{"compound": "HfCuLa2S6", "space_group": "Fm-3m", "method": "PBE", "electronic density of states near the Fermi level (within about 0.2 eV) [states/eV per atom]": 0.297}
{"compound": "CrMo2NbN4", "space_group": "P2/m", "method": "SCAN", "electronic density of states near the Fermi level (within about 0.2 eV) [states/eV per atom]": 0.518}
{"compound": "Ni3S2", "space_group": "R32", "method": "PBE", "electronic density of states near the Fermi level (within about 0.2 eV) [states/eV per atom]": 0.424, "unscreened plasma energy averaged over polarisation directions [eV]": 3.008, "in-plane Drude plasma frequency [eV]": 2.966, "free-carrier plasma energy in the c direction [eV]": 3.089, "direction-averaged ρλ [10⁻¹⁶ Ω m²]": 19.21, "ρ_0λ within the basal plane [10⁻¹⁶ Ω m²]": 19.57}
{"compound": "Pt4MgAu", "space_group": "P-6", "method": "optB88-vdW", "electronic density of states near the Fermi level (within about 0.2 eV) [states/eV per atom]": 0.662}
{"compound": "Th2Si", "space_group": "I4/mcm", "method": "r2SCAN", "electronic density of states near the Fermi level (within about 0.2 eV) [states/eV per atom]": 0.618}
{"compound": "beta-AlCo", "method": "r2SCAN", "electronic density of states near the Fermi level (within about 0.2 eV) [states/eV per atom]": 0.362, "mean carrier speed at the Fermi energy [10⁵ m/s]": 3.227}
{"compound": "RuWN", "space_group": "P4/nmm", "system": "-2.4% axial strain in the [100] direction", "method": "LDA", "electronic density of states near the Fermi level (within about 0.2 eV) [states/eV per atom]": 0.724}
{"compound": "SnCdTe2", "space_group": "P4mm", "method": "PBE", "electronic density of states near the Fermi level (within about 0.2 eV) [states/eV per atom]": 0.409}
{"compound": "ordered W0.25Mo0.75N", "space_group": "P-3m1", "method": "optB88-vdW", "electronic density of states near the Fermi level (within about 0.2 eV) [states/eV per atom]": 0.368}
{"compound": "Pt3ScB", "space_group": "Pm-3m", "system": "in the unit cell of ScRh3B", "method": "SCAN", "remark": "doubtful: the average over energy may be far from the value at the Fermi level itself, and can even change the other way", "electronic density of states near the Fermi level (within about 0.2 eV) [states/eV per atom]": 0.543}
{"compound": "SnCd2Se2Te", "space_group": "Imm2", "method": "PBEsol", "electronic density of states near the Fermi level (within about 0.2 eV) [states/eV per atom]": 0.230}
{"compound": "Al2AsN", "space_group": "P4/mmm", "method": "PBE+D3(BJ)", "electronic density of states near the Fermi level (within about 0.2 eV) [states/eV per atom]": 0.178, "mean carrier speed at the Fermi energy [10⁵ m/s]": 3.738}